Simulation summary

compound & symmetry & theory & result & experimental value \\
\hline
cadmium indium iodide CdIn$_2$I$_8$ & P$\bar{3}$ & rev-vdW-DF2 & calculated direct band gap 1.04 eV & - \\
lutetium zirconium fluoride LuZrF$_7$ & P2$_1$ & HSE06 & calculated direct band gap 8.39 eV & - \\
barium lead fluoride BaPbF$_4$ & P4/mmm & HSE06 & calculated direct band gap 6.39 eV & - \\
Zn4TeCl6 & F-43m & HSE06 & calculated direct band gap 4.58 eV; calculated band gap including spin-orbit coupling 4.40 eV & - \\
BaSi$_2$B$_2$O$_8$ & P$\bar{3}$c1 & PBEsol & calculated direct band gap 5.55 eV & - \\
SrCd$_2$SbAs & P2$_1$/m & HSE06 & calculated direct band gap 0.70 eV & - \\
Sr2PbMoO6 & Cmc21 & HSE06 & calculated direct band gap 2.74 eV & - \\
barium hafnium tin oxide BaHf$_2$SnO$_6$ & R3m & HSE06 & calculated direct band gap 4.55 eV & - \\
Li3BiS3 & Pmn21 & HSE06 & calculated direct band gap 1.35 eV & - \\
magnesium mercury zinc sulfide MgHg$_2$ZnS$_4$ & I$\bar{4}$ & HSE06 & calculated direct band gap 1.94 eV & - \\
sodium cadmium tin sulfide Na$_2$CdSnS$_4$ & I$\bar{4}$2m & HSE06 & calculated direct band gap 2.73 eV & - \\
barium tin sulfide Ba$_4$SnS$_5$ & I4/mmm & HSE06 & calculated direct band gap 1.49 eV; ρ$_{calc}$ 4.38 g/cm³; formation energy ΔE$_{cp}$ relative to the most competing phases 66 meV per atom & - \\
radium lanthanum tantalum oxide Ra$_2$LaTaO$_6$ & R$\bar{3}$ & HSE06 & calculated direct band gap 5.10 eV; ρ$_{calc}$ 8.66 g/cm³; formation energy ΔE$_{cp}$ relative to the most competing phases -27 meV per atom & - \\
sodium rhenium phosphide NaReP$_2$ & P6$_3$/mmc & HSE06 & calculated direct band gap 1.62 eV & - \\
Mg$_6$SbPN$_2$ & P4/mmm & HSE06 & calculated direct band gap 1.93 eV; calculated band gap including spin-orbit coupling 1.76 eV; formation energy ΔE$_{cp}$ relative to the most competing phases 14 meV per atom & - \\
ZnHfN2 & P3m1 & r2SCAN & calculated direct band gap 2.93 eV & - \\
sodium indium sulfide NaInS$_2$ & Pmc2$_1$ & HSE06+D3 & calculated direct band gap 2.85 eV; ρ$_{calc}$ 3.27 g/cm³ & - \\
defect chalcopyrite zinc gallium telluride & - & HSE06 & calculated direct band gap 1.94 eV & band gap 1.35 eV (defect chalcopyrite, 298 K, structure assignment uncertain) \\
thallium gallium fluoride TlGaF$_4$ & C2/c & HSE06 & calculated direct band gap 5.58 eV; ρ$_{calc}$ 6.39 g/cm³; formation energy ΔE$_{cp}$ relative to the most competing phases -20 meV per atom & - \\
aluminum tin tantalum oxide AlSn$_2$TaO$_6$ & R3m & HSE06 & calculated direct band gap 3.35 eV; calculated band gap including spin-orbit coupling 2.94 eV; ρ$_{calc}$ 7.37 g/cm³; formation energy ΔE$_{cp}$ relative to the most competing phases 185 meV per atom & - \\
francium lanthanum oxide FrLaO$_2$ & P6$_3$/mmc & HSE06 & calculated direct band gap 4.15 eV & - \\
Rb$_2$(IO$_3$)(NO$_3$) & Pc & HSE06 & calculated direct band gap 4.35 eV & - \\
Te3O7 & P-1 & HSE06 & calculated direct band gap 3.04 eV & - \\
TlIn3I4 & Pmm2 & HSE06 & calculated direct band gap 1.78 eV & - \\